PBEsol predicts that MgFe2O3 (space group C2/m) (remark: not the ground state) has a mean distance from the Fe site to its 6 nearest neighbours of 2.130 Å.
rVV10 gives monoclinic iron vanadium sulfide FeV2S6 (space group C2/m) a mean distance from the Fe site to its 6 nearest neighbours of 2.324 Å.